First-principles data

Al1 Mg1 Ni2 (space group P4/mmm) / SevenNet-l3i5 (machine-learned potential) / volume: 12.9 Å³ per atom
MgSbTe2I (space group C2/m) / DSH / calculated band gap: 1.84 eV